r2SCAN gives cadmium pyrophosphate (Cd₂P₂O₇) (P-1) an electronic permittivity by r2SCAN of 3.10.